Computed values

Calculations on an Al atom occupying a Sn lattice site (AlSn) in HfSnS$_4$ [Imma] (substituted fraction x = 1/4) with GGA-PBEsol yield a lattice constant a of 7.148 Å, a cell parameter along the b axis of 7.183 Å, a lattice constant c of 10.37 Å, a doped-site bond distance d$_{avg}$, averaged over the 6 nearest neighbours of 2.450 Å and a ΔV$_{atom}$/V$_{atom}$ of -2.927 %.
Calculations on a Te atom occupying a Sb lattice site (TeSb) in Ga$_3$PAsSb [P3m1] (substituted fraction x = 1/4) with GGA-PBEsol yield a lattice constant a of 4.081 Å, a lattice constant c of 9.975 Å, a doped-site bond distance d$_{avg}$, averaged over the 4 nearest neighbours of 2.691 Å and a ΔV$_{atom}$/V$_{atom}$ of 1.113 %.
Calculations on a H atom occupying a C lattice site (HC) (next to 4 C) in SiC [Pmm2] (doped at 1 in 16, biaxially strained by +2.4% in the (010) plane) with GGA-PBE yield a lattice constant a of 2.970 Å, a cell parameter along the b axis of 6.654 Å, a lattice constant c of 4.484 Å, a doped-site bond distance d$_{avg}$, averaged over the 4 nearest neighbours of 2.030 Å and a ΔV$_{atom}$/V$_{atom}$ of -0.441 %.
Calculations on HfSi$_3$O$_8$ [C2] with GGA-PBE yield a lattice constant a of 7.541 Å, a cell parameter along the b axis of 7.671 Å, a lattice constant c of 7.601 Å, a mass density of 2.951 g/cm³, a mean NN distance of 1.653 Å and an angle β between the conventional lattice vectors a and c of 90.02 deg.